DFT results

## Ti₂Ni₂GeSi(100) slab (Pmn2₁, #31), 5.6 Å slab
PBE results
work function Φ: 4.5 eV

## fluorite-type nickel disilicide(111) slab, 18.7 Å slab
r2SCAN results
work function Φ: 4.6 eV
measured: NiSi2 (Fm-3m): work function = 5.03 eV

## FeMoSi2 (P21), (001) surface, 4.7 Å film
PBEsol results
work function Φ: 4.0 eV

## zirconium ruthenium phosphide(001) slab (Pnma, #62), 14.6 Å slab
PBE results
work function Φ: 2.9 eV

## CoC2N2S2 (C2/m), sheet, 2 layers
LDA results
work function Φ: 4.9 eV

## Co₂Cu₃(001) slab (Immm, #71), 12.2 Å slab
PBEsol results
work function Φ: 4.8 eV

## WSSe, P substituting for Se in a sheet, 1 in 12
PBEsol results
remark: doubtful
work function Φ: 5.9 eV

## Fe₂Co₄Ni, (100)-oriented film, thickness ≈ 10 Å, indices referred to the ordered cell, Mn substituted for the outermost Co
r2SCAN results
work function Φ: 4.2 eV

## aluminum(311) slab, 3.6 Å slab
LDA results
work function Φ: 4.3 eV
measured: Al (α-Al, fcc, Fm-3m): work function = 4.28 eV

## C54 titanium digermanide(100) slab (Fddd, #70), 6.2 Å slab
rev-vdW-DF2 results
work function Φ: 4.2 eV

## CoNiAsSb(11-20) slab (P3m1, #156), 5.6 Å slab
PBEsol results
work function Φ: 4.7 eV

## tetragonal tungsten disilicide(001) slab, 11.7 Å slab
rev-vdW-DF2 results
work function Φ: 4.6 eV
measured: WSi2 (I4/mmm): work function = 4.62 eV

## CoNi₂Al₃(10-10) slab (P-3m1, #164), 17.5 Å slab
PBE results
work function Φ: 4.2 eV

## MnZnTe₂, (10-10)-oriented film, thickness ~11 Å, S replacing the outermost Te atoms
PW91 results
work function Φ: 5.2 eV

## NbWTe4, sheet
LDA results
work function Φ: 5.2 eV

## Al₃Co(111) slab (Pm-3m, #221), 6.5 Å slab
LDA results
work function Φ: 4.5 eV